Calculated properties

formula	space group	case	theory	remark	result
Ni2In3	-	(0001) film, about 11 Å thick, with Si for the outermost In	rVV10	doubtful	electronic DOS in a window of about ±0.2 eV centered on the Fermi energy 0.382 states/eV per atom
monoclinic Ta$_2$W$_2$Mo	Cm, No. 8	-	r²SCAN	-	electronic DOS in a window of about ±0.2 eV centered on the Fermi energy 0.518 states/eV per atom
Ta2W	Fmmm	-	LDA	-	electronic DOS in a window of about ±0.2 eV centered on the Fermi energy 0.903 states/eV per atom; mean magnitude of the group velocity on the Fermi surface 5.771 10⁵ m/s
Mg3Sn	Pm-3m	(111) surface, 10.3 Å film	WC	doubtful	electronic DOS in a window of about ±0.2 eV centered on the Fermi energy 0.410 states/eV per atom
tetragonal dizirconium silicide (Zr$_2$Si)	I4/mcm, No. 140	(100) face, 9.8 Å film	PBE	-	electronic DOS in a window of about ±0.2 eV centered on the Fermi energy 0.788 states/eV per atom
TaNb3N4	P-6m2	(11-20) surface, 5.9 Å film	PBEsol	-	electronic DOS in a window of about ±0.2 eV centered on the Fermi energy 0.668 states/eV per atom
trigonal InAl$_2$	P$\bar{3}$m1, No. 164	(10$\bar{1}$0) face, 8.0 Å film	PBEsol	-	electronic DOS in a window of about ±0.2 eV centered on the Fermi energy 0.496 states/eV per atom
hcp lead	P6$_3$/mmc, No. 194	(0001) face, 11.9 Å film	PBE	-	electronic DOS in a window of about ±0.2 eV centered on the Fermi energy 0.546 states/eV per atom
rhombohedral ZnSiCS	R3m, No. 160	two-dimensional (2D) nanosheet, 3 layers	r²SCAN+D3(BJ)	-	electronic DOS in a window of about ±0.2 eV centered on the Fermi energy 0.177 states/eV per atom
MnSTe	Pca21	(100) surface, 5.9 Å film	PBEsol	doubtful	electronic DOS in a window of about ±0.2 eV centered on the Fermi energy 0.419 states/eV per atom; spin polarization around the Fermi energy -59.94 %
CoPtSi2	Pmc21	-	r²SCAN	-	electronic DOS in a window of about ±0.2 eV centered on the Fermi energy 0.196 states/eV per atom
tetragonal BaSrSi$_4$	I$\bar{4}$m2, No. 119	(100) face, 9.0 Å film	WC	-	electronic DOS in a window of about ±0.2 eV centered on the Fermi energy 0.363 states/eV per atom
HfZr2NbN4	P-6m2	(11-20) surface, 4.6 Å film	PBE	-	electronic DOS in a window of about ±0.2 eV centered on the Fermi energy 0.746 states/eV per atom
trigonal PbGe$_3$	P3m1, No. 156	-	PBEsol	-	electronic DOS in a window of about ±0.2 eV centered on the Fermi energy 0.162 states/eV per atom
HfNbO4	I41/a	(001) surface, 5.2 Å film	WC	-	electronic DOS in a window of about ±0.2 eV centered on the Fermi energy 0.822 states/eV per atom
NiSi2	Fm-3m	(111) surface, 9.3 Å film	LDA	-	electronic DOS in a window of about ±0.2 eV centered on the Fermi energy 0.330 states/eV per atom
Ni2TlSe2	I4/mmm	(101) surface, 11.0 Å film	PBE	-	electronic DOS in a window of about ±0.2 eV centered on the Fermi energy 0.832 states/eV per atom
FeNiSe2	P-3m1	-	PBE	-	electronic DOS in a window of about ±0.2 eV centered on the Fermi energy 1.055 states/eV per atom; mean magnitude of the group velocity on the Fermi surface 2.581 10⁵ m/s; G$_{VRH}$ 37.28 GPa; Young's modulus (Voigt–Reuss–Hill average) 101.7 GPa; elastic constant C$_{11}$ 190.0 GPa; elastic constant C$_{12}$ 100.6 GPa
tetragonal Fe$_2$CoPd	P4/mmm, No. 123	(110) face, 7.8 Å film	LDA	-	electronic DOS in a window of about ±0.2 eV centered on the Fermi energy 0.905 states/eV per atom; spin polarization around the Fermi energy -62.52 %; largest on-site spin moment 3.006 μB
CrCo	P4/mmm	(110) surface, 6.9 Å film	PBE	doubtful	electronic DOS in a window of about ±0.2 eV centered on the Fermi energy 1.426 states/eV per atom
CsCl-type TaW	-	(110) face, 11.5 Å film	PBE	-	electronic DOS in a window of about ±0.2 eV centered on the Fermi energy 0.824 states/eV per atom
monoclinic PdNiGeSi	P2$_1$/m, No. 11	-	PBE	-	electronic DOS in a window of about ±0.2 eV centered on the Fermi energy 0.364 states/eV per atom
CdSn3O4	Amm2	-	r²SCAN	-	electronic DOS in a window of about ±0.2 eV centered on the Fermi energy 0.024 states/eV per atom
rhombohedral CoNiSi$_4$	R$\bar{3}$m, No. 166	(11$\bar{2}$0) face, 5.7 Å film	PBE	-	electronic DOS in a window of about ±0.2 eV centered on the Fermi energy 0.583 states/eV per atom